compound, case, theory, density [g/cm³], lattice constant along the unique axis [Å]
solid Ce2(dme)3(hfac)6, "disordered molecular crystal modeled as ordered, space group P21/c, 2 formula units in the primitive cell", rev-vdW-DF2, 1.948, 13.930